DFT results

Within HSE06+D3, monoclinic Y2ZrGeSe6 (P2_1/c, monoclinic) is found to have a calculated band gap of 1.5 eV.
monoclinic molybdenum rhenium oxide Mo2ReO8 (C2/m, monoclinic) was studied in r2SCAN+U, where its ΔE_f equals -1.8 eV per atom.
Within DFT (r2SCAN), Ti2Co3RhSn2 (Pn-3m) is found to have a largest atom-resolved magnetic moment of 1.40 μ_B, a magnetization of 0.40 T, a magnitude of the spin polarization at the Fermi level of 100 % and an energy of the lowest non-ferromagnetic order relative to the ferromagnetic state of 94 meV per magnetic atom.
Within DFT (r2SCAN), ZnHf2O5 (Cc) is found to have a magnetic moment of 0.0 Bohr magnetons per atom.
Within DFT (PBEsol), the (213) surface plane of tetragonal Nb-Fe compound Nb2Fe (I4/mmm, tetragonal) is found to have a vacuum work function of 3.9 eV.
tetragonal lanthanum chromium cobalt silicide LaCrCoSi2 (P4/nmm, tetragonal) was studied in DFT (r2SCAN), where its bulk modulus K equals 104 GPa.
rhombohedral lithium lanthanum technetium oxide LiLaTc2O6 (R3, rhombohedral) was studied in hybrid DFT (HSE06), where its ΔE_f equals -2.2 eV per atom.
Within DFT (r2SCAN), tetragonal rhodium titanium nitride RhTi4N3 (I4mm, tetragonal) is found to have a magnetic moment of 0.0 Bohr magnetons per atom.